Compound; Symmetry; System; Method; Result
KIn4; I4/mmm; -; BEEF-vdW; electronic density of states near the Fermi level (within about 0.2 eV) 0.425 states/eV per atom
trigonal barium lanthanum nickel arsenide BaLaNi2As2; P-3m1, trigonal; -; DFT-PBEsol; "electronic density of states near the Fermi level (within about 0.2 eV) 0.469 states/eV per atom; modulus of rigidity (Hill average) 38.75 GPa; Hill Young's modulus EH 100.8 GPa; elastic stiffness c11 148.2 GPa; elastic stiffness c12 75.40 GPa; elastic stiffness c13 50.29 GPa"
tetragonal HfTiWPd intermetallic; P4mm, tetragonal; -; HISS+SOC; "electronic density of states near the Fermi level (within about 0.2 eV) 0.529 states/eV per atom; mean magnitude of the group velocity on the Fermi surface 4.937 10⁵ m/s"
monoclinic Au3Ag2 intermetallic; C2/m, monoclinic; (001) biaxial strain, ε = -1.2%; hybrid DFT (HSE06); "electronic density of states near the Fermi level (within about 0.2 eV) 0.217 states/eV per atom; strain energy Es 1.741 meV per atom; average in-plane normal stress (+ tensile, − compressive) -1.627 GPa"